Calculated properties

1. interstitial H near the SiO2/Si0.5Ge0.5(001) interface, with the Si0.5Ge0.5 strained to Si, 8.6 Å into Si0.5Ge0.5 from interface 1, bonded to 1 Ge + 1 Si at charge +1 and to 1 Si at charge -1: HISS (remark: one site in one model; includes a wider rearrangement of the stack; the same calculation in HSE06 missed its lab check) defect transition level (+1/-1) above EV of Si0.5Ge0.5 0.49 eV